DFT results

crystal	symmetry	functional	calculated E_gap [eV]
CCd2N2S	P-4m2, #115	HSE06	2.65